Compound; Symmetry; Case; Method; Remark; Result
Ga2Ag3Ca; P6/mmm, hexagonal; neutral Ga-on-Ag antisite defect (Ga(Ag)), cell size N_atoms = 36; N12; -; DOS within ~0.4 eV of E_F 0.402 states/eV per atom
AlB2-type ScB2; -; -; MN12-L; -; DOS within ~0.4 eV of E_F 0.271 states/eV per atom
Rh2Ti2Y; I4/mmm, tetragonal; neutral Y vacancy defect (Vac(Y)), 25-atom cell, chemical potentials of the pure elements; r2SCAN+SOC; -; defect formation energy 3.7 eV
TaLa2KO6; C2/m, monoclinic; F dopant on an O site (F(O)) (site 1 of 4), 1/24 substitution; HSE06; -; "cell parameter a 12.76 Å; b-axis lattice constant 5.794 Å; lattice parameter c 8.884 Å; mean dopant-site bond length (CN = 4) 2.529 Å; relative change in volume per atom -0.007 %"
Zr4S2Se5Te; P3m1, trigonal; As dopant on a S site (As(S)) (site 1 of 2), 1/6 substitution; r2SCAN+D3(BJ); -; DOS within ~0.4 eV of E_F 0.192 states/eV per atom
FeCsS2O8; P-3, trigonal; N dopant on an O site (N(O)) (2-fold site), 12.5% N doping; revTPSS; not the ground state; "total spin moment m_s of the cell 4 μ_B; largest on-site spin moment 3.333 μ_B"
Ca4Sr2Ba; P3m1, trigonal; -; r2SCAN+SOC; -; DOS within ~0.2 eV of E_F 1.219 states/eV per atom
Al4Cu2Ir2Ru; I-4m2, tetragonal; (100) slab, film 4.0 angstroms in thickness; PBEsol; -; surface energy σ 1.2 J m-2
Mn2HfP2; I4/mmm, tetragonal; (100) slab, film 7.6 angstroms in thickness; r2SCAN; doubtful; surface energy σ 1.9 J m-2
AgSnBi; R-3m; (10-11) surface, 11.5 Å film; PBEsol+D3(BJ); -; DOS within ~0.2 eV of E_F 0.429 states/eV per atom
IrCaO3; Pnma, orthorhombic; (001) slab, film 5.3 angstroms in thickness; r2SCAN; -; surface energy σ 1.5 J m-2
HgMnRb2Cl6; Fm-3m, cubic; (100) slab, film 14.4 angstroms in thickness; LDA; "not the ground state; doubtful: it includes the strain energy of another functional's geometry"; surface energy σ 0.4 J m-2
Ba2GeAs2; P21/c; Se substituting for As (site 2 of 2), 1 in 16; DD-PBE0; -; "calculated max. energy gap near E_F 0.424 eV; total spin moment m_s of the cell 1 μ_B; largest on-site spin moment 0.107 μ_B"
Ru5Co; R32; neutral Ru vacancy (next to 2 Co and 10 Ru), 24-atom cell; PBEsol; -; "DOS within ~0.4 eV of E_F 1.058 states/eV per atom; spin polarization around the Fermi energy -1.38 %"
La6SbTe3S2; C2/m; -; r2SCAN; -; DOS within ~0.4 eV of E_F 0.519 states/eV per atom
AuCs5Br4; I4/mmm, tetragonal; -; PBEsol; -; calculated lowest direct bandgap 2.707 eV
Ta5Ti; P2_1/m, monoclinic; W dopant on a Ti site (W(Ti)), 1/4 substitution; OFR2; -; DOS within ~0.4 eV of E_F 1.372 states/eV per atom
In2CuPd9; P4/mmm, tetragonal; neutral Pd vacancy defect (Vac(Pd)) (site 1 of 4), cell size N_atoms = 24; WC; -; DOS within ~0.4 eV of E_F 0.791 states/eV per atom
Ag3Au2; Fdd2, orthorhombic; -; r2SCAN+SOC; doubtful: it includes the strain energy of another functional's geometry; heat of formation 0.0 eV/atom
Zn3S2Se; P3m1, trigonal; As dopant on a Se site (As(Se)), 1/4 substitution; HSE06; -; calculated E_LUMO − E_HOMO 0.000 eV
IrRu; P-3m1, trigonal; (10-10) slab, film 7.0 angstroms in thickness; optB88-vdW; doubtful: it includes the strain energy of another functional's geometry; surface energy σ 3.0 J m-2
In2CuAgAu2; P-4m2, tetragonal; neutral Cu self-interstitial (Cu(i)), cell size N_atoms = 24; r2SCAN+SOC; -; DOS within ~0.4 eV of E_F 0.344 states/eV per atom
Tl3Rb6AsP2; C2, monoclinic; -; MACE-MPA-0+D3(BJ) (machine-learned potential); -; bulk modulus B 19 GPa
GaFe5P; P4/mmm, tetragonal; Mn dopant on a Fe site (Mn(Fe)) (12-fold site), 1/20 substitution; LDA; doubtful: it includes the strain energy of another functional's geometry; substitution energy 0.2 eV